First-principles data

Crystal & Space group & Case & Functional & Remark & Result \\
\hline
hcp Ru & P6₃/mmc, No. 194 & substitutional iridium atom, on 1 of 36 sublattice sites & HSE & - & density of states within about 0.4 eV of the Fermi level 0.604 states/eV per atom \\
CeTeCl & - & (001) film, thickness ≈ 8 Å & GGA-PBEsol & - & net magnetic moment 0.33 μB per atom \\
CrAs₂ (010) surface & Cmc2₁, No. 36 & 11.3 Å slab & rSCAN & doubtful: it includes the strain energy of another functional's geometry & surface energy 0.89 J/m² \\
W₂N₃ & - & sheet & GGA-PBEsol & - & density of states within about 0.4 eV of the Fermi level 0.395 states/eV per atom \\
In5As2Sb3 & Cm & (010) surface, 9.0 Å film & GGA-PBEsol & - & electron affinity 3.90 eV \\
YLuBiSbO8 & C2 & - & r²SCAN & - & transverse speed of sound in a polycrystal 2.956 km/s; elastic Debye temperature 422.9 K \\
BaGd2PdO5 & P4/mbm & (101) surface, 6.5 Å film & GGA-PBEsol & - & surface energy 1.23 J/m² \\
Sr₃Cu₂Ga₇ & C2/m, No. 12 & zinc incorporated on the copper sublattice, on 1 of 6 sublattice sites & GGA-PBEsol & - & density of states within about 0.4 eV of the Fermi level 0.371 states/eV per atom \\